PBEsol predicts that AlGa3In2N6 (Cm) (-0.75% biaxial strain in the (100) plane) has a distance from In to its farthest first-shell neighbor of 2.175 angstrom and a strain perpendicular to the (100) plane of 0.375 %.
r2SCAN gives In2Ag9Au (Cmmm) (+0.8% uniaxial strain along [100]) a distance from In to its farthest first-shell neighbor of 3.002 angstrom and an avg. transverse strain εT of -0.251 %.